First-principles data

r2SCAN+rVV10 run on OH-covered amorphous SiO₂ (4.1 nm⁻²), etch step (*O)2SiF2 + HF(g) + H2O(g) → (*O)SiF3 + *OH + H2O(g) (HF breaking the Si-O back bond, with H2O as the proton's relay; once the site has reacted with 1 HF), site with one Si atom initially bonded to two F (1.57, 1.58 Å) and two O (1.59, 1.61 Å), 1.45 nm² surface cell (remark: not checked against measurements; one patch of a glass that a learned potential made; one site of one small amorphous model; the surface is metastable, as it has a lower form) finished: combined adsorption energy of the two reactant molecules before reaction (negative = exothermic) = -1.42 eV, reaction energy at infinite separation of both reactants and products = -0.66 eV, reaction energy before product desorption, relative to the separated reactants = -1.20 eV, ΔE_des of the gaseous product = 0.53 eV